Computed values

Within DFT (r2SCAN), monoclinic oxovanadium(V) phosphate in P2₁/c, #14 is found to have a hole mass (at 8° from the normal to the bc plane) of 2.3 m_e, a hole mass (along b) of 3.1 m_e and a hole mass (at 8° from c) of 4.9 m_e.

monoclinic antimony(III) sulfide in C2/m, #12 was studied in r2SCAN+rVV10, where its hole mass (at 38° from c) equals 0.55 m_e, its hole mass (along b) equals 1.0 m_e and its hole mass (at 38° from the normal to the bc plane) equals 3.3 m_e.

monoclinic CeHg₂Co₃F₁₂ in C2/m, #12 was studied in r2SCAN+U, where its hole mass (along b) equals 3.0 m_e and its hole mass (along a) equals 10 m_e.

monoclinic TlHgPS₄ in P2₁/m, #11 was studied in r2SCAN+rVV10, where its hole mass (along b) equals 0.56 m_e, its hole mass (at 2° from a) equals 5.1 m_e and its hole mass (at 2° from the normal to the ab plane) equals 26 m_e.

tetragonal Na₂HgF₄ in I4₁/amd, #141 was studied in DFT (r2SCAN), where its hole mass (in the ab plane) equals 1.6 m_e.

Within r2SCAN+rVV10, monoclinic K₂Cu₂PdCl₆ in C2/m, #12 is found to have a hole mass (at 13° from a) of 4.2 m_e, a hole mass (along b) of 10 m_e and a hole mass (at 13° from the normal to the ab plane) of 13 m_e.

orthorhombic SrLaAgS₃ in Pnma, #62 was studied in r2SCAN+rVV10, where its hole mass (along b) equals 0.50 m_e, its hole mass (along a) equals 6.4 m_e and its hole mass (along c) equals 7.0 m_e.

Within r2SCAN+U+rVV10, monoclinic KTlMnCl₄ in P2₁/m, #11 is found to have a hole mass (at 4° from c) of 7.0 m_e, a hole mass (along b) of 18 m_e and a hole mass (at 4° from the normal to the bc plane) of 34 m_e.

orthorhombic CuScHfS₄ in Imma, #74 was studied in DFT (r2SCAN), where its hole mass (along a) equals 0.44 m_e, its hole mass (along c) equals 0.67 m_e and its hole mass (along b) equals 1.1 m_e.

Within r2SCAN+rVV10, Ru2Re(NH3)10Cl10 in C2/m is found to have a hole mass (along b) of 16 m_e and a hole mass (at 15° from the normal to the ab plane) of 21 m_e.

Within r2SCAN+rVV10, triclinic C₁₈H₂₂CuN₄O₈S₂ in P-1, #2 is found to have a hole mass (along [1−10]) of 2.8 m_e.

orthorhombic Ra₂Cd(PO₄)(P₂O₇) in Imm2, #44 was studied in DFT (r2SCAN), where its hole mass (along a) equals 2.3 m_e, its hole mass (along c) equals 11 m_e and its hole mass (along b) equals 50 m_e.

triclinic CsPuH₂Br₈ in P-1, #2 was studied in r2SCAN+rVV10, where its hole mass (at 21° from the normal to the ac plane) equals 4.4 m_e, its hole mass (at 19° from [110]) equals 5.8 m_e and its hole mass (at 14° from the normal to the ab plane) equals 13 m_e.

monoclinic CaMn₂Bi₂ in P2₁/m, #11 was studied in DFT (r2SCAN), where its hole mass (along b) equals 0.23 m_e, its hole mass (along c) equals 0.82 m_e and its hole mass (normal to the bc plane) equals 2.6 m_e.

hexagonal NpHBr₂ in P6₃/mmc, #194 was studied in r2SCAN+rVV10, where its hole mass (in the ab plane) equals 11 m_e.

tetragonal ZnBeSi₂N₄ in I-4, #82 was studied in DFT (r2SCAN), where its hole mass (in the ab plane) equals 1.5 m_e and its hole mass (along c) equals 26 m_e.